DFT results

compound, space group, functional, remark, conduction-band effective mass [m₀]
CdSc2SeTe3, P1, PBEsol, -, 0.90
Hf2SnS4Se2, P-3m1, vdW-DF-cx, doubtful: the gap is so narrow that the bands may be inverted, 0.48
Cs5H3F2, C2/m, HSE06, -, 0.62
LaAlSe2, Pmn2_1, PBEsol, -, 0.68
RbBa2AgBr6, R3, r2SCAN, -, 0.43
CsLiZrF6, P312, HSE06, -, 0.62
AuBS2, I-42d, PBEsol, -, 0.23
MgCdZn4Te6, P3m1, r²SCAN+D3(BJ), -, 0.13
Ag2Al2STe2Se, C2, PBEsol, -, 0.15
Li3Au3H4F2, Cm, PBEsol, -, 0.16
CsKPbF6, P312, r²SCAN+rVV10, -, 1.22
Ga4P2AsSb, I-42m, PBEsol, -, 0.06
YLuCu2Te4, P2/m, r2SCAN, -, 0.29
Sn5SSe2Te2, R3m, AM05, doubtful: the gap is so narrow that the bands may be inverted, 0.12
SrGaInS4, P4/nbm, HSE06, -, 0.41
TiAs2O6Br2, P-3, rVV10, -, 1.01
CsNa2Au3Bi2, R-3m, LAK, doubtful: it relaxed to a cell whose proportions differ from the given one's by over 8%, 0.19
SrYAgTe3, Cmcm, LDA, -, 0.64
MgZnSc4O8, R3m, r2SCAN, -, 1.06
NaAlSbH, P63mc, LDA, -, 0.27
Zn2HgO3, R-3m, r²SCAN+D3(BJ)-ATM, -, 0.25
Al2AsP, R3m, LDA, -, 0.32
Li2BaSnTe2Se2, Fmm2, PBEsol+SOC, -, 0.37
PbZn3O4, P-4m2, PBEsol, -, 0.19
CaSeO4 (calcium selenate), I-4, LDA, -, 0.83
NH4At, Imm2, LDA+SOC, -, 0.25
LiZn2GaS4, I-42m, HSE06, -, 0.24
Ba2ZnO2Br2, C2/m, r²SCAN+D3(BJ)-ATM, -, 0.41
LiAgIn2SeS3, P1, r2SCAN, -, 0.21
Pb3SnTi2O9, P4mm, mBEEF, -, 0.54
YLuAt6, Amm2, r²SCAN+D3(BJ), -, 0.67
Ba3CaS4, P4/mmm, LDA (VWN), -, 0.45